{"compound": "gaseous triethylantimony (SbEt3)", "system": "Sb atom (bonded to 3 C), one molecule in free space", "method": "r2SCAN+rVV10", "Sb-C bond distance [Å]": 2.18}